DFT results

- wurtzite-derived Mg2SbN3(110) slab (Cmc2_1), film thickness 15.4 Å: GGA-PBEsol surface formation energy 1.68 J/m^2